DFT results

* m-HfO₂, scandium-hydrogen pair (Sc_Hf–Hᵢ), charge -1, spin 1/2, about C1 symmetry, nucleus: Hf with 7 O at 2.08 to 2.24 Å, 3.34 Å from the atom with the most spin: HSE (remark: hardly checked against measurements for such a metal; this charge is never the stable one; the orbital term is left out, and may be large; the isotropic part lacks core polarization) isotropic hyperfine coupling constant of ¹⁷⁷Hf -13.6 MHz, ¹⁷⁷Hf anisotropic hyperfine parameter b (A∥ = a + 2b) 4.54 MHz